DFT results

compound  space group  system  theory  remark  specific surface energy [J/m2]
PtSeTe  P21/m  (010) surface, 9.8 Å film  r2SCAN meta-GGA  doubtful: it includes the strain energy of another functional's geometry  0.87
Ti3Zn2Ga  P4/mmm  (110) surface, 5.9 Å film  GGA-PBEsol  -  1.86
PdAu2Sn4 (110) surface  C2/m  11.7 Å thick film  HSE06 hybrid DFT  doubtful: it includes the strain energy of another functional's geometry  0.78
Sc2NiAg (110) surface  P4/mmm  9.0 Å thick film  DFT-LDA  doubtful: it includes the strain energy of another functional's geometry  1.39
CdHgSeTe  Pmc21  (110) surface, 7.7 Å film  DFT-LDA  doubtful: it includes the strain energy of another functional's geometry  0.26
VIr3In2 (110) surface  P4/mmm  6.2 Å thick film  r2SCAN meta-GGA  -  1.82
Rh2ZnGe (110) surface  Fm-3m  4.2 Å thick film  GGA-PBEsol  -  1.59
LiScPdGe (110) surface  F-43m  6.6 Å thick film  HSEsol  doubtful: it includes the strain energy of another functional's geometry  1.34
Fr2WBr6  Fm-3m  (111) surface, 18.5 Å film  r2SCAN+rVV10  -  0.18
SrCaAu2Sn2 (11-20) surface  P-3m1  9.6 Å thick film  r2SCAN meta-GGA  doubtful: it includes the strain energy of another functional's geometry  0.89
HfSn2GeO8 (010) surface  Cmmm  10.0 Å thick film  HISS+SOC  doubtful: it includes the strain energy of another functional's geometry  1.35
CsRbO  R3m  (11-20) surface, 6.2 Å film  DFT-LDA  doubtful: it includes the strain energy of another functional's geometry  0.33
Sc2TiZn6 (10-10) surface  P6/mmm  6.4 Å thick film  HSE06 hybrid DFT  doubtful: it includes the strain energy of another functional's geometry  1.48
MgBeSn2As4 (100) surface  I-4  8.7 Å thick film  MACE-MPA-0 (machine-learned potential)  -  0.68
MgB (11-20) surface  R-3m  7.8 Å thick film  r2SCAN meta-GGA  -  1.67
MgPbF6  R-3  (11-20) surface, 10.6 Å film  r2SCAN meta-GGA  -  0.72
BaIr2 (001) surface  P4332  8.4 Å thick film  HSE06 hybrid DFT  doubtful: it includes the strain energy of another functional's geometry  1.30
BaAg5Zn2 (010) surface  Immm  7.6 Å thick film  r2SCAN meta-GGA  -  0.79
Sr2InSn (110) surface  Fm-3m  8.5 Å thick film  vdW-DF-cx  doubtful: it includes the strain energy of another functional's geometry  0.66
V2Ru (10-11) surface  P-3m1  10.7 Å thick film  optB86b-vdW  doubtful: it includes the strain energy of another functional's geometry  3.33
Ba3SiCl2 (100) surface  Immm  4.7 Å thick film  r2SCAN+SOC  doubtful: it includes the strain energy of another functional's geometry  0.47
NbMo (100) surface  P4/nmm  9.0 Å thick film  rVV10  doubtful: it includes the strain energy of another functional's geometry  2.73
Ag2CuInS4  I-4  (100) surface, 8.4 Å film  DFT-LDA  doubtful: it includes the strain energy of another functional's geometry  0.59
Mo4Rh5Zn (101) surface  P4/mmm  8.1 Å thick film  MACE-MPA-0 (machine-learned potential)  -  2.42
Sr2Ni3 (10-10) surface  P-3m1  14.0 Å thick film  r2SCAN+rVV10  doubtful: it includes the strain energy of another functional's geometry  1.29
MnO2 (001) surface  Fd-3m  6.0 Å thick film  PET-OMat-S (machine-learned potential)  not the ground state  1.02
Heusler MnCu2In (110) surface  -  6.5 Å thick film  PET-OMat-S (machine-learned potential)  -  1.09
Cs2Al2P2S  C2/m  (010) surface, 7.9 Å film  DFT-LDA  doubtful: it includes the strain energy of another functional's geometry  0.54
RuNi2Cu2Al5 (110) surface  P4/mmm  6.3 Å thick film  HSE06 hybrid DFT  doubtful: it includes the strain energy of another functional's geometry  1.67
Au2AgZn (110) surface  P4/mmm  10.4 Å thick film  GGA-PBEsol  -  1.05
LaPtGa3 (100) surface  I4mm  8.7 Å thick film  r2SCAN+SOC  doubtful: it includes the strain energy of another functional's geometry  1.20
SrPd2Si2 (100) surface  I4/mmm  4.3 Å thick film  HSEsol  doubtful: it includes the strain energy of another functional's geometry  1.12